Q: What does OFR2 give for TiCl<sub>2</sub> in Fmm2 ((010)-plane biaxial strain: +1%) (remark: doubtful)?
A: The direction-averaged hole mass m<sub>h</sub> (harmonic mean) is 1.467 mₑ.

Task: estimate the DFT-PBEsol result for RbCaSbCl<sub>6</sub> in P312.
Answer: direction-averaged hole mass m<sub>h</sub> (harmonic mean) 3.617 mₑ

Q: What does GLLB-SC give for NaNbWO<sub>6</sub> in P-42<sub>1</sub>m ((001)-plane biaxial strain: -0.5%)?
A: The direction-averaged hole mass m<sub>h</sub> (harmonic mean) is 4.911 mₑ.

Q: What does optB88-vdW give for RbKHgTe in F-43m?
A: The direction-averaged hole mass m<sub>h</sub> (harmonic mean) is 0.590 mₑ, the G<sub>VRH</sub> is 10.50 GPa, the isotropic Young's modulus in the Voigt–Reuss–Hill (VRH) scheme is 26.61 GPa, the second-order elastic constant C<sub>11</sub> is 29.77 GPa and the second-order elastic constant C<sub>12</sub> is 13.65 GPa.

Q: What does r²SCAN+rVV10 give for C<sub>2</sub>H<sub>12</sub>Ga<sub>2</sub>N<sub>2</sub> in P2<sub>1</sub>/c (P = 8 GPa)?
A: The direction-averaged hole mass m<sub>h</sub> (harmonic mean) is 1.441 mₑ.

Q: What does DFT-r2SCAN give for post-aragonite CaCO<sub>3</sub> (P = 4 GPa) (remark: doubtful)?
A: The direction-averaged hole mass m<sub>h</sub> (harmonic mean) is 1.382 mₑ.

Q: What does TASK give for Kr in P6<sub>3</sub>/mmc (uniaxial [1-100] strain of +2%, laterally clamped) (remark: doubtful)?
A: The direction-averaged hole mass m<sub>h</sub> (harmonic mean) is 4.152 mₑ.

Task: estimate the r²SCAN+rVV10 result for GaBN<sub>2</sub> in C2/m (remark: doubtful).
Answer: direction-averaged hole mass m<sub>h</sub> (harmonic mean) 0.728 mₑ

Q: What does DFT (LDA) give for C<sub>10</sub>H<sub>24</sub>As<sub>2</sub>O<sub>4</sub> in C2/m (remark: doubtful)?
A: The direction-averaged hole mass m<sub>h</sub> (harmonic mean) is 1.722 mₑ.

Q: What does DFT (LDA) give for LiCuPb<sub>2</sub>Cl<sub>6</sub> in R3 (remark: doubtful: it relaxed to a cell whose proportions differ from the given one's by over 8%)?
A: The direction-averaged hole mass m<sub>h</sub> (harmonic mean) is 4.286 mₑ.

Q: What does DFT-r2SCAN give for Mg<sub>2</sub>Zn<sub>3</sub>S<sub>2</sub>Te<sub>3</sub> in R3m (under uniaxial strain of -3% in the [1-100] direction)?
A: The direction-averaged hole mass m<sub>h</sub> (harmonic mean) is 0.325 mₑ, the strain energy per atom is 4.770 meV atom⁻¹ and the uniaxial tensile stress (negative in compression) is -1.867 GPa.

Q: What does DFT-PBEsol give for PbTiGe<sub>2</sub>O<sub>7</sub> in C2 (constrained to the CaTiGe<sub>2</sub>O<sub>7</sub> lattice)?
A: The direction-averaged hole mass m<sub>h</sub> (harmonic mean) is 1.600 mₑ.

Task: estimate the r²SCAN+rVV10 result for C8H4Cr2Te8P2 in Cmce (remark: doubtful).
Answer: direction-averaged hole mass m<sub>h</sub> (harmonic mean) 2.316 mₑ

Task: estimate the DFT (LDA) result for Sc2CuAgO4 in P-6m2 (remark: doubtful).
Answer: direction-averaged hole mass m<sub>h</sub> (harmonic mean) 8.617 mₑ

Q: What does DFT-r2SCAN give for InGa6As7 in R3m?
A: The direction-averaged hole mass m<sub>h</sub> (harmonic mean) is 0.145 mₑ.

Q: What does DFT-PBEsol give for Mn2GeSe4 in I-42m (-0.8% uniaxial strain along [001]) (remark: doubtful)?
A: The direction-averaged hole mass m<sub>h</sub> (harmonic mean) is 2.387 mₑ.

Q: What does DFT-PBEsol give for PbAl<sub>2</sub>O<sub>4</sub> in P2<sub>1</sub>/m?
A: The direction-averaged hole mass m<sub>h</sub> (harmonic mean) is 0.678 mₑ.

Q: What does GLLB-SC give for Al3N2As in Cmc21 (+2.25% biaxial strain in the (001) plane, other dimensions held)?
A: The direction-averaged hole mass m<sub>h</sub> (harmonic mean) is 1.099 mₑ.

Q: What does vdW-DF2 give for Mg<sub>6</sub>MnO<sub>8</sub> in Fm-3m (remark: doubtful)?
A: The direction-averaged hole mass m<sub>h</sub> (harmonic mean) is 6.205 mₑ.

Q: What does r²SCAN+D3(BJ) give for Ag<sub>2</sub>CdSiS<sub>2</sub>Se<sub>2</sub> in C2 (under uniaxial strain of -0.8% in the [010] direction)?
A: The direction-averaged hole mass m<sub>h</sub> (harmonic mean) is 1.034 mₑ.

Task: estimate the DFT-PBEsol result for MgZn<sub>2</sub>HgSe<sub>4</sub> in I-4.
Answer: direction-averaged hole mass m<sub>h</sub> (harmonic mean) 0.207 mₑ

Task: estimate the DFT (LDA) result for GeSSe in I2<sub>1</sub>2<sub>1</sub>2<sub>1</sub> (remark: doubtful).
Answer: direction-averaged hole mass m<sub>h</sub> (harmonic mean) 1.221 mₑ

Task: estimate the DFT-r2SCAN result for Li<sub>5</sub>NI<sub>2</sub> in Immm (remark: doubtful).
Answer: direction-averaged hole mass m<sub>h</sub> (harmonic mean) 3.370 mₑ

Q: What does DFT-r2SCAN give for BaSrTi2O6 in P4/mmm (remark: doubtful)?
A: The direction-averaged hole mass m<sub>h</sub> (harmonic mean) is 1.175 mₑ.

Task: estimate the r²SCAN+D3(BJ) result for C5H5Cl3Ti in P21/m (at 1.5 GPa) (remark: doubtful).
Answer: direction-averaged hole mass m<sub>h</sub> (harmonic mean) 3.925 mₑ

Q: What does vdW-DF2 give for Na<sub>4</sub>Li<sub>4</sub>HfTiO<sub>8</sub> in P-1 (remark: doubtful)?
A: The direction-averaged hole mass m<sub>h</sub> (harmonic mean) is 1.384 mₑ.

Task: estimate the mTASK result for orthorhombic perovskite KNbO<sub>3</sub> (P = 10 GPa) (remark: doubtful).
Answer: direction-averaged hole mass m<sub>h</sub> (harmonic mean) 1.446 mₑ

Task: estimate the DFT-r2SCAN result for In<sub>3</sub>Al<sub>2</sub>P<sub>3</sub>As<sub>2</sub> in R3m.
Answer: direction-averaged hole mass m<sub>h</sub> (harmonic mean) 0.229 mₑ

Q: What does TASK give for CsPo in Pbam ((001)-plane biaxial strain: +2%)?
A: The direction-averaged hole mass m<sub>h</sub> (harmonic mean) is 0.780 mₑ.

Q: What does SCC-DFTB+LJ (tight binding) give for C<sub>18</sub>H<sub>12</sub>N<sub>4</sub> in P-1 (P = 1.5 GPa) (remark: doubtful)?
A: The direction-averaged hole mass m<sub>h</sub> (harmonic mean) is 2.187 mₑ.

Task: estimate the rVV10 result for thiourea (CH4N2S) in Pnma (+2.4% uniaxial strain along [001]).
Answer: direction-averaged hole mass m<sub>h</sub> (harmonic mean) 1.286 mₑ, strain energy per atom 0.345 meV atom⁻¹ and uniaxial tensile stress (negative in compression) 0.330 GPa

Task: estimate the DFT (LDA) result for SnGe<sub>2</sub>Br<sub>6</sub> in C2/m (remark: doubtful).
Answer: direction-averaged hole mass m<sub>h</sub> (harmonic mean) 1.059 mₑ